r2SCAN meta-GGA gives Tc on Zr's site in monoclinic ZrO2 (space group P21/c) (net spin 1 μB at charge -2 and 2 μB at charge -3) (remark: the spin is unsure; a lower electronic state was found; one charge is never the lowest (negative U); one charge would lose its carrier to a band; such values missed their lab check) a relaxation energy (charge -2, from the geometry of charge -3) of 1.67 eV.
r²SCAN+rVV10 gives the reaction OH(surface) + HBr(g) → Br(surface) + H2O(g) on rearranged hydroxylated hexagonal La2O3(0001) surface with OH groups, after substitution of Br for 7.5 OH per nm² (1.20 nm² cell) (remark: not checked against measurements; a rebuilt layer, which a real surface needn't reach) a mean reaction energy (from 5.0 per nm² up to this coverage) of -0.47 eV.